Computed values

compound, case, theory, remark, ΔBE(Co 2p3/2) vs. the substrate peak [eV], Co 2p3/2 BE shift from the substrate line (initial-state part only) [eV], final-state component of the Co 2p3/2 CLS (referenced to the substrate line) [eV]
adsorbate-free Co (0001) facet, "surface Co atom (bonded to 9 Co, and to Hf of the adsorbate; 0.2 Å below the adsorbate-free surface's top heavy atom) beside intact adsorbed HfBr4, at a coverage of 1.19/nm²", r2SCAN ΔSCF on r2SCAN+rVV10 geometries, "its lab check passed, but had no case like this; about the mean of a spin-split line", 0.13, -0.07, 0.20